Simulation summary

crystal  system  theory  remark  binding energy offset of the nickel 2p3/2 photoemission peak from the substrate's own peak [eV]
bare NiSi(010), in the setting Pnma, whose b is the shortest axis  surface Ni atom (bonded to 4 Si, and to Cl of the adsorbate; 0.2 Å above the adsorbate-free surface's top heavy atom; one of 2 alike) beside intact adsorbed GeCl4, coverage 0.89 per nm²  PBEsol ΔSCF on r²SCAN+rVV10 geometries  its lab check passed, but had no case like this; the thin slab distorts; the surface is metastable, as it has a lower form; partly dissociated, with a bond stretched by over 18%; at best metastable, as a reacted form is lower  -0.81